When gaseous AlMe2(NiPr2) (name: (diisopropylamido)dimethylaluminium) is calculated with G0W0@ωB97X-D3(BJ)//ωB97X-D3(BJ) (remark: not checked against measurements), the BE of occupied level 2 (levels counted from the highest, degeneracies grouped) is 10.0 eV, the BE of occupied level 3 (levels counted from the highest, degeneracies grouped) is 10.5 eV, the BE of occupied level 4 (levels counted from the highest, degeneracies grouped) is 11.6 eV, the BE of occupied level 5 (levels counted from the highest, degeneracies grouped) is 12.0 eV, the BE of occupied level 6 (levels counted from the highest, degeneracies grouped) is 12.0 eV and the BE of occupied level 7 (levels counted from the highest, degeneracies grouped) is 12.6 eV.

We ran G0W0@ωB97X-D3(BJ)//ωB97X-D3(BJ) on gaseous TeCl(NH2) (name: amidochlorotellurium) (remark: not checked against measurements) and found that its BE of occupied level 2 (levels counted from the highest, degeneracies grouped) is 10.7 eV, its BE of occupied level 3 (levels counted from the highest, degeneracies grouped) is 11.5 eV, its BE of occupied level 4 (levels counted from the highest, degeneracies grouped) is 12.0 eV, its BE of occupied level 5 (levels counted from the highest, degeneracies grouped) is 12.7 eV, its BE of occupied level 6 (levels counted from the highest, degeneracies grouped) is 14.5 eV and its BE of occupied level 7 (levels counted from the highest, degeneracies grouped) is 17.4 eV.